DFT results

With RPBE//rev-vdW-DF2, we obtain for the reaction vtms* → Si(CH3)3* + CH2CH* on Cu(111) (vtms: vinyltrimethylsilane, SiC5H12) (remark: not checked against measurements) a Δ_rE for separately adsorbed species of 0.67 eV.
Calculations on monoclinic (P21/c) Hf0.5Zr0.5O2 with Gd on 6.25% of the cation sites and Ta on 6.25% of the cation sites (stress-free, one quasi-random Hf14Zr14Gd2Ta2O64 cell) with HSE06 on r2SCAN+rVV10 geometries (remark: not checked against measurements) yield a relative energy (polar Pca2_1 phase = 0) of -55.9 meV per formula unit.
Calculations on *CH₃CCHCCH₂ → *CH₂CCHCCH₂ + *H on theta-CuAl₂(001) (Al-terminated) with harmonic transition-state theory on optB88-vdW//rev-vdW-DF2 (remark: the same calculation in rev-vdW-DF2 missed its lab check on barriers) yield a log10 of the forward rate constant in s⁻¹ at 200 °C of 2.9, a log10 of the forward rate constant in s⁻¹ at 300 °C of 4.6, a log10 of the forward rate constant in s⁻¹ at 400 °C of 5.7 and a lg(k_rev/s⁻¹) at 300 °C, site-normalised, unit coverages of 8.6.
With transition-state theory on HSE06-D3(BJ)//r2SCAN+rVV10, we obtain for tricarbonyl(1,3-cyclohexadiene)ruthenium adsorbed on a full inhibitor layer of trimethoxy(propyl)silane (bound by Si(nPr)(OMe)3 + H* → SiC5H13O2* + CH4O; 2.8 per nm²), less one molecule per cell, on amorphous SiO₂ with 4.1 OH per 100 Å² of surface (1.45 nm² periodic slab model) (remark: not checked against measurements; one patch of a glass that a learned potential made; the slab has a lower form; with estimated vibrations) a molecular desorption activation energy from the local Arrhenius slope at 250 °C of 0.65 eV, a common logarithm of k_des in s⁻¹ for the molecularly adsorbed species leaving intact at 150 °C of 10.3, a common logarithm of k_des in s⁻¹ for the molecularly adsorbed species leaving intact at 250 °C of 11.8 and a common logarithm of k_des in s⁻¹ for the molecularly adsorbed species leaving intact at 350 °C of 12.8.
Calculations on a Ga-for-Al substitution paired with a H interstitial in wurtzite aluminum nitride (charge +1, Cs symmetry, local vibrational mode: the only one, mainly a stretch of N-H) with HSE06 at r2SCAN's lattice (remark: the structure may be metastable in r2SCAN) yield a harmonic frequency of 3654 cm-1.
Calculations on rutile TiO2 with 1 Ga for Ti and 1 Cl for O in 8 formula units (lowest arrangement found, stress-free, space group Cm, the ideal rutile cell's axes a ≤ b, single domain at 0 K and fixed strain) with PBEsol (remark: the same calculation in r2SCAN+rVV10 missed its lab check; the cell is polar, so this may be a frozen ferroelectric's response; undoped rutile TiO2 comes out much too soft) yield a ⟨ε_s⟩ of 85.5, a static ε_r (E ∥ a) of 86.9, a zero-frequency dielectric constant for E ∥ b of 86.9 and a total (ionic + electronic) dielectric constant in the c direction of 82.5.
Calculations on self-trapped holes (a peroxide at charge +2) in amorphous In-Zn oxide (In:Zn = 1:2) (on atoms within a few Å of an O site at the top of the valence band, originally bonded to Zn at 1.87 Å, Zn at 1.90 Å, Zn at 1.92 Å, Fermi level at the conduction band minimum, against the perfect film) with r²SCAN (remark: a learned potential made the glass; not checked against measurements, and a related check on crystals missed; a single hole may be bound too weakly; one site in one model; the holes would rather be in the valence band) yield a formation energy in charge state +1 of 1.03 eV.
With HSE06 on r2SCAN geometries, we obtain for an O vacancy (charge +1; the missing O was bonded to 1 In and 2 Ga; nearest metals Ga at 1.7 Å, In at 1.9 Å, Ga at 2.3 Å, Ga at 3.2 Å and Ga at 3.4 Å) in amorphous In-Ga oxide (In:Ga = 1:5) (remark: not checked against measurements; a learned potential made the glass; this form is never the stable one in HSE06) a square root of the second central moment of the full EPR spectrum due to In, Ga and H hyperfine interactions of 136.9 mT, an overall ESR hyperfine broadening from In, Ga and H nuclei (standard deviation σ, single dominant nucleus excluded) of 57.8 mT and an effective fraction of the ~180-atom cell over which the spin is delocalised (participation ratio) of 0.040.